{"formula": "G-phase Ni₁₆Si₇Ti₆", "xc": "PBEsol", "calculated band gap [eV]": 0.00}
{"formula": "HgO₆Sb₂", "sg": "P3̄1m", "case": "neutral O-site vacancy (V_O), O-rich", "xc": "r²SCAN", "formation energy [eV]": 3.34}
{"formula": "La2MgAl7", "sg": "P-4m2", "case": "(111) surface", "xc": "r²SCAN", "WF [eV]": 3.84}
{"formula": "Mo7Sb8Se14", "sg": "P3", "xc": "r²SCAN", "D_calc [g/cm3]": 5.53, "energy above the convex hull of competing phases [meV/atom]": 38, "crystal binding energy relative to isolated atoms [eV per atom]": 3.79}
{"formula": "As₂₄Cd₁₁Fe", "sg": "C222", "xc": "r2SCAN+rVV10", "enthalpy of formation [eV per atom]": -0.09}
{"formula": "Ga₅La₂Zn₃ (110)", "sg": "P4̄m2", "xc": "r²SCAN", "surface energy γ [J m⁻²]": 1.18}
{"formula": "Bi₇O₁₈Ta₃", "sg": "P1", "xc": "HSE06", "calculated minimum direct band gap [eV]": 3.88}
{"formula": "LaGeBO₅ (lanthanum borogermanate)", "sg": "P3₁21", "xc": "r²SCAN", "enthalpy of formation [eV per atom]": -2.76}
{"formula": "Ga2V4O9", "sg": "P-3c1", "xc": "a learned potential, on slabs that it relaxed and DFT didn't", "⟨γ⟩_Wulff (MLIP-relaxed slabs, not DFT-relaxed) [J m⁻²]": 1.699, "percentage area of the dominant form in the equilibrium habit, from slabs optimised with a machine-learned interatomic potential and not DFT [%]": 45, "equilibrium crystal shape (ECS) flatness (slabs relaxed by ML potential, not DFT)": 1.09, "elongation of the Wulff polyhedron based on surface slabs relaxed by a machine-learned force field instead of DFT": 1, "Wulff shape sphericity (MLIP-relaxed slabs, no DFT relaxation)": 0.95}
{"formula": "AsMg₃Rh₄ (310)", "sg": "Im3̄m", "xc": "r²SCAN", "surface energy γ [J m⁻²]": 1.84}
{"formula": "CsDy₅S₈", "sg": "C2/m", "case": "Dy on the Cs site (Dy_Cs)", "xc": "r2SCAN+rVV10, against HSE06's band edges", "remark": "4f levels left out", "deepest defect level measured from the nearest band edge [eV]": 0.90}
{"formula": "Bi₃Ga₅O₁₂", "sg": "Ia3̄d", "xc": "G0W0 from r2SCAN (with r2SCAN's spin-orbit coupling added)", "calculated minimum direct band gap (G0W0+SOC) [eV]": 4.39, "calculated difference between the direct and fundamental band gaps (G0W0+SOC) [eV]": 0.18}
{"formula": "AgGdTe₂", "sg": "P4̄2₁m", "xc": "r2SCAN+rVV10", "modulus of rigidity [GPa]": 22, "Young's modulus (Y) [GPa]": 57}
{"formula": "C₃CsN₃NiS₃", "sg": "P2₁/c", "xc": "r2SCAN+rVV10", "D_calc [g/cm3]": 2.72, "energy above the convex hull of competing phases [meV/atom]": 211, "crystal binding energy relative to isolated atoms [eV per atom]": 4.92}
{"formula": "CHf₃Zn₃ (111)", "sg": "Fd3̄m", "xc": "r²SCAN", "ΔE_H* (r2SCAN) [eV]": -1.52}
{"formula": "Ga2AlAsSe3", "sg": "Cm", "xc": "r2SCAN+rVV10", "calculated band gap [eV]": 1.17}
{"formula": "Ba2V3O9", "sg": "Cc", "xc": "r2SCAN+U", "maximum magnetic moment on an individual atom [μ_B]": 0.71, "saturation magnetisation μ_0M_s [T]": 0.00, "ferromagnetic stabilization energy relative to the lowest competing magnetic order [meV per magnetic atom]": -3}
{"formula": "GaNiSn₅Y₂", "sg": "Amm2", "xc": "PBEsol", "modulus of rigidity [GPa]": 41, "Young's modulus (Y) [GPa]": 105}
{"formula": "AgCd₂InS₄", "sg": "Cm", "xc": "r2SCAN+rVV10", "D_calc [g/cm3]": 4.85, "energy above the convex hull of competing phases [meV/atom]": 27, "crystal binding energy relative to isolated atoms [eV per atom]": 3.24}
{"formula": "FLaO₃Si", "sg": "P6̄2c", "xc": "r²SCAN", "D_calc [g/cm3]": 4.93, "energy above the convex hull of competing phases [meV/atom]": -5, "crystal binding energy relative to isolated atoms [eV per atom]": 6.64}
{"formula": "NiSbTe", "sg": "P2₁3", "xc": "r²SCAN", "atomic volume [A^3/atom]": 21.3}
{"formula": "Ruddlesden–Popper Ba₃O₇Sn₂", "xc": "r²SCAN", "modulus of rigidity [GPa]": 69, "Young's modulus (Y) [GPa]": 174}
{"formula": "NbAsO4", "sg": "Pnna", "xc": "HSE06", "n-type Fermi surface complexity factor N_v*K* from HSE06": 1.8, "m_e* (HSE06, lightest direction) [m_e]": 1.13, "maximum eigenvalue of the electron effective mass tensor at the HSE06 level [m_e]": 1.49, "smallest HSE06 direct gap between the first and second conduction bands near the band edge [eV]": 0.00, "assured electron Fermi-surface complexity factor N_v*K* at the HSE06 level": 1.8, "assured electron density-of-states effective mass (HSE06) [m_e]": 1.86}
{"formula": "HfNi₆Si₄ (101̄1)", "sg": "P6̄m2", "case": "NM calculation", "xc": "r²SCAN", "surface energy γ [J m⁻²]": 2.07}